Computed values

compound, case, method, remark, result
dimerized Si(100)-(2×1) slab bearing one NH₂ per dimer along one side of the row and one H per dimer along the other, "reaction [C4H9S]* + MoCl5 → Cl* + [C4H9S]MoCl4 at a full inhibitor layer of butanethiol (bound by BuSH + NH2* → C4H9S* + NH3; 3.4 per nm²), less one molecule per cell,, 1.18 nm² cell", r2SCAN+rVV10, not checked against measurements; an unconfirmed saddle, transition-state energy relative to the separated reactants -0.09 eV; surface reaction barrier starting from the adsorbed state 1.07 eV
amorphous SiO₂ surface bearing 4.1 OH groups per nm², "reaction O-H* + Mn(iPr-amd)2 → O-Mn(iPr-amd)* + HiPr-amd (Mn(iPr-amd)2 = bis(N,N'-diisopropylacetamidinato)manganese) at a full inhibitor layer of (dimethylamino)trimethylsilane (bound by SiMe3(NMe2) + H* → SiC3H9* + C2H7N; 2.8 per nm²), less one molecule per cell,, 1.45 nm² cell", rev-vdW-DF2//r2SCAN+rVV10, not checked against measurements; one patch of a glass that a learned potential made; the slab has a lower form, transition-state energy relative to the separated reactants -0.02 eV; energy change of reaction from isolated reactants to adsorbed products -0.77 eV; reaction energy from the separated reactants to the separated products -0.22 eV
clean Ru(0001) surface, "reaction Hf(NMe2)4 → C8H23HfN4* + H* (by C-H scission; Hf(NMe2)4 = tetrakis(dimethylamido)hafnium) at a full inhibitor layer of pentanenitrile (bound by BuCN → C5H8N* + ½ H2; 2.5 per nm²), 1.57 nm² cell", optB88-vdW//r2SCAN+rVV10, not checked against measurements, "transition-state energy relative to the separated reactants -0.32 eV; surface reaction barrier starting from the adsorbed state 0.68 eV; shift of the transition-state energy by the inhibitor, inhibited less uninhibited surface, each at its best site 2.40 eV; energy change of reaction from isolated reactants to adsorbed products -0.75 eV"
bare CoSi₂(111) with the surface stacking sequence Si/Co/Si, "reaction HfCl4 → HfCl3* + Cl* at a full inhibitor layer of aniline (bound by aniline → C6H6N* + H*; 3.6 per nm²), 1.10 nm² cell", rev-vdW-DF2//r2SCAN+rVV10, not checked against measurements; the top may be a constrained point on the way into the layer, "transition-state energy relative to the separated reactants 0.76 eV; shift of the transition-state energy by the inhibitor, inhibited less uninhibited surface, each at its best site 1.56 eV"
"amorphous Si3N4 with 4.3 NH2 and 4.3 NH per nm², carrying the product of RuCpEt(CO)2 → RuC9H10O2* (with new covalent bonds)", "reaction Ru(C5H5)Et(CO)2* + H2 → RuH(C5H5)(CO)2* + C2H6, 1.16 nm² cell", rev-vdW-DF2//r2SCAN+rVV10, "not checked against measurements; a higher saddle may lie on the way; an approximate top, which may be no true saddle; its edge-sharing tetrahedra may be unusually reactive; one patch of a glass that a learned potential made; the reference surface relaxed to a lower form; the slab has a lower form", transition-state energy relative to the separated reactants 1.79 eV
clean W(110) surface, "reaction MoCl5 → MoCl5* (between the inhibitors) at a full inhibitor layer of butanethiol (bound by BuSH → C4H9S* + ½ H2; 6.1 per nm²), less one molecule per cell,, 1.48 nm² cell", rev-vdW-DF2//r2SCAN+rVV10, "not checked against measurements; the inhibitors move aside, over an unknown barrier; the reference layer relaxed to a lower form; the top may be a constrained point on the way into the layer", transition-state energy relative to the separated reactants -0.99 eV
bare Cu(111), "reaction [C4H10O3P]* + HfI4 → I* + [C4H10O3P]HfI3* at a full inhibitor layer of butylphosphonic acid (bound by BuPO3H2 → PC4H10O3* + ½ H2; 5.4 per nm²), less one molecule per cell,, 1.48 nm² cell", rev-vdW-DF2//r2SCAN+rVV10, not checked against measurements; a lower path may exist; the reference layer relaxed to a lower form; the top may be a constrained point on the way into the layer, transition-state energy relative to the separated reactants 2.07 eV
amorphous Al₂O₃ surface bearing 7.2 OH groups per nm², "reaction O-H* + MoCl5 → O-MoCl4* + HCl at a full inhibitor layer of octylphosphonic acid (bound by OctPO3H2 → OctPO3H2*; 4.5 per nm²), 1.11 nm² cell", r2SCAN+rVV10, "not checked against measurements; from a constrained structure, not a true saddle; one patch of a glass that a learned potential made; the reference layer relaxed to a lower form; the slab has a lower form", "transition-state energy relative to the separated reactants 4.41 eV; surface reaction barrier starting from the adsorbed state 4.99 eV; shift of the transition-state energy by the inhibitor, inhibited less uninhibited surface, each at its best site 5.73 eV"
bare TiN(100), "reaction Ru(EtCp)(NC4H4) → C11H12NRu* + H* (by C-H scission, on the surface's metal atoms; Ru(EtCp)(NC4H4) = (ethylcyclopentadienyl)(pyrrolyl)ruthenium) at a full inhibitor layer of acetic acid (bound by AcOH → C2H3O2* + ½ H2; 5.6 per nm²), 1.78 nm² cell", rev-vdW-DF2//r2SCAN+rVV10, "not checked against measurements; from a constrained structure, not a true saddle; its electronic state is in doubt", "transition-state energy relative to the separated reactants 4.13 eV; surface reaction barrier starting from the adsorbed state 4.59 eV; shift of the transition-state energy by the inhibitor, inhibited less uninhibited surface, each at its best site 4.41 eV"
m-HfO₂(1̄11) with surface hydroxyls present as bridging OH (2.3 nm⁻²) and terminal OH (2.3 nm⁻²), "reaction MoO2Cl2 → MoO2Cl* + Cl* at a full inhibitor layer of (dimethylamino)trimethylsilane (bound by SiMe3(NMe2) + H* → SiC3H9* + C2H7N; 3.1 per nm²), 1.31 nm² cell", optB88-vdW//r2SCAN+rVV10, "not checked against measurements; the top may be a constrained point on the way into the layer; the top of the way in, as none of the reaction's own was located", transition-state energy relative to the separated reactants 0.39 eV
"rutile SnO₂(110), hydroxylated (terminal OH: 4.7 nm⁻², bridging OH: 4.7 nm⁻²)", "reaction O-[C3H9Si]* + MoCl5 → O-MoCl4* + [C3H9Si]Cl at a full inhibitor layer of (dimethylamino)trimethylsilane (bound by SiMe3(NMe2) + H* → SiC3H9* + C2H7N; 2.3 per nm²), 1.29 nm² cell", HSE06-D3(BJ)//r2SCAN+rVV10, "not checked against measurements; from a constrained structure, not a true saddle; sensitive to the slab's thickness", transition-state energy relative to the separated reactants 2.36 eV; surface reaction barrier starting from the adsorbed state 2.88 eV
clean (100) surface of TiC, "reaction [C4H9S]* + Hf(NMe2)4 → NMe2* + [C4H9S]Hf(NMe2)3 (Hf(NMe2)4 = tetrakis(dimethylamido)hafnium) at a full inhibitor layer of butanethiol (bound by BuSH → C4H9S* + H*; 2.5 per nm²), less one molecule per cell,, 1.21 nm² cell", optB88-vdW//r2SCAN+rVV10, "not checked against measurements; from a constrained structure, not a true saddle", transition-state energy relative to the separated reactants -0.61 eV
clean Mo(110) surface, "reaction AlCl3 → AlCl2* + Cl* at a full inhibitor layer of aniline (bound by aniline → C6H6N* + ½ H2; 2.6 per nm²), 1.54 nm² cell", rev-vdW-DF2//r2SCAN+rVV10, "not checked against measurements; the inhibitors move aside, over an unknown barrier", "transition-state energy relative to the separated reactants 0.39 eV; surface reaction barrier starting from the adsorbed state 2.01 eV; shift of the transition-state energy by the inhibitor, inhibited less uninhibited surface, each at its best site 2.81 eV; energy change of reaction from isolated reactants to adsorbed products -0.21 eV"
"clean NiSi(010) (Pnma setting, b the shortest axis)", "reaction Ru(EtCp)2 → Ru(EtCp)* + EtCp* (Ru(EtCp)2 = bis(ethylcyclopentadienyl)ruthenium) at a full inhibitor layer of aniline (bound by aniline → C6H6N* + H*; 2.7 per nm²), less one molecule per cell,, 1.13 nm² cell", r2SCAN+rVV10, "not checked against measurements; from a constrained structure, not a true saddle; the slab has a lower form", "transition-state energy relative to the separated reactants -0.14 eV; shift of the transition-state energy by the inhibitor, inhibited less uninhibited surface, each at its best site 1.74 eV"
"OH-terminated wz-CoO(0001), 5.7 bridge-bonded OH per nm², a model for cobalt's native oxide", "reaction Ru(tmm)(CO)3 → Ru(tmm)(CO)2* + CO (Ru(tmm)(CO)3 = tricarbonyl(trimethylenemethane)ruthenium) at a full inhibitor layer of ethanol (bound by EtOH + OH* → C2H5O* + H2O; 5.7 per nm²), less one molecule per cell,, 1.40 nm² cell", HSE06-D3(BJ)//r2SCAN+rVV10, "not checked against measurements; from a constrained structure, not a true saddle", "transition-state energy relative to the separated reactants 2.29 eV; surface reaction barrier starting from the adsorbed state 2.70 eV; shift of the transition-state energy by the inhibitor, inhibited less uninhibited surface, each at its best site 1.11 eV"
clean Co(0001) surface, "reaction Ru(tmm)(CO)3 → C7H5O3Ru* + H* (by C-H scission; Ru(tmm)(CO)3 = tricarbonyl(trimethylenemethane)ruthenium) at a full inhibitor layer of butanal (bound by butanal → C4H7O* + ½ H2; 6.1 per nm²), 1.47 nm² cell", r2SCAN+rVV10, "not checked against measurements; a structure isn't fully relaxed; from a constrained structure, not a true saddle; the inhibitors move aside, over an unknown barrier", "transition-state energy relative to the separated reactants 4.89 eV; surface reaction barrier starting from the adsorbed state 5.25 eV; shift of the transition-state energy by the inhibitor, inhibited less uninhibited surface, each at its best site 7.27 eV"
clean Rh(111) surface, "reaction [C6H6N]* + MoO2Cl2 → Cl* + [C6H6N]MoO2Cl at a full inhibitor layer of aniline (bound by aniline → C6H6N* + ½ H2; 3.0 per nm²), 0.99 nm² cell", r2SCAN+rVV10, not checked against measurements; an unconfirmed saddle; r2SCAN+rVV10's magnetism here may be an artefact, transition-state energy relative to the separated reactants -0.07 eV; surface reaction barrier starting from the adsorbed state 1.02 eV
(2×1)-reconstructed Si₀.₅Ge₀.₅(100) with each dimer atom capped by one H, "reaction Ge-H* + RuO4 → Ge-(RuO4·H)*, 1.22 nm² cell", HSE06-D3(BJ)//r2SCAN+rVV10, r2SCAN+rVV10 missed its lab check on barriers; one random arrangement of the alloy, transition-state energy relative to the separated reactants -0.35 eV
"AlN(0001), with NH2 on three in four of the top Al atoms and NH3 on the rest, carrying the product of Ru(chd)(CO)3 → Ru(chd)(CO)2* + CO", "reaction Ru(chd)(CO)2* + H2 → Ru(chd)(CO)(H2)* + CO (with further changes of bonds), 1.00 nm² cell", rev-vdW-DF2//r2SCAN+rVV10, not checked against measurements; a higher saddle may lie on the way; the ligand could probably leave far faster unaided; the polar slab has an unscreened field; the reference surface relaxed to a lower form; the saddle may be that of another motion; the surface rearranged as it relaxed, transition-state energy relative to the separated reactants 2.20 eV
"amorphous WO₃, OH coverage 4.1 nm⁻² (native WOx model)", "reaction O-H* + Ru(tmm)(CO)3 → O-Ru(CO)3(tmm·H)* (Ru(tmm)(CO)3 = tricarbonyl(trimethylenemethane)ruthenium) at a full inhibitor layer of 3-hexyne (bound by hexyne + H* → C6H11*; 2.7 per nm²), less one molecule per cell,, 1.46 nm² cell", r2SCAN+rVV10, not checked against measurements; one patch of a glass that a learned potential made, "transition-state energy relative to the separated reactants 0.61 eV; surface reaction barrier starting from the adsorbed state 1.34 eV; shift of the transition-state energy by the inhibitor, inhibited less uninhibited surface, each at its best site 0.39 eV; energy change of reaction from isolated reactants to adsorbed products -0.18 eV"
"non-crystalline RuO₂ skin on Ru(0001) carrying 3.8 OH groups per nm² (native oxide of ruthenium, modelled)", "reaction O-H* + Mo(NtBu)2(NMe2)2 → O-Mo(NtBu)(NHtBu)(NMe2)2* (Mo(NtBu)2(NMe2)2 = bis(tert-butylimido)bis(dimethylamido)molybdenum), 1.57 nm² cell", rev-vdW-DF2//r2SCAN+rVV10, r2SCAN+rVV10 missed its lab check on barriers; a structure isn't fully relaxed; its electronic state is in doubt; one patch of a glass that a learned potential made, transition-state energy relative to the separated reactants -1.87 eV
amorphous MoO₃ with 4.1 OH/nm² (model of the native oxide on Mo), "reaction O-H* + Ru(tmm)(CO)3 → O-Ru(CO)3(tmm·H)* (Ru(tmm)(CO)3 = tricarbonyl(trimethylenemethane)ruthenium) at a full inhibitor layer of butylphosphonic acid (bound by BuPO3H2 + OH* → PC4H10O3* + H2O; 3.4 per nm²), less one molecule per cell,, 1.46 nm² cell", r2SCAN+rVV10, "not checked against measurements; from a constrained structure, not a true saddle; one patch of a glass that a learned potential made; the reference layer relaxed to a lower form", "transition-state energy relative to the separated reactants 0.86 eV; shift of the transition-state energy by the inhibitor, inhibited less uninhibited surface, each at its best site 0.81 eV"
uncovered cubic TaN(100) in a distorted form, "reaction Ta(NMe2)5 → Ta(NMe2)4* + NMe2* (Ta(NMe2)5 = pentakis(dimethylamido)tantalum) at a full inhibitor layer of bis(dimethylamino)dimethylsilane (bound by SiMe2(NMe2)2 → SiC4H12N* + C2H6N*; 1.3 per nm²), 1.54 nm² cell", rev-vdW-DF2//r2SCAN+rVV10, "not checked against measurements; from a constrained structure, not a true saddle; its electronic state is in doubt; the ideal slab's distortion is peculiar to this cell", "transition-state energy relative to the separated reactants 0.77 eV; surface reaction barrier starting from the adsorbed state 1.53 eV; shift of the transition-state energy by the inhibitor, inhibited less uninhibited surface, each at its best site 2.79 eV"